Computed values

Compound & Symmetry & Theory & Remark & ΔH$_{mix}$ relative to IrSbTe (P213) and CoSbTe (P213) [meV atom⁻¹] \\
\hline
CoIrSb2Te2 & P21 & SCAN & doubtful: it includes the strain energy of another functional's geometry & 7.734 \\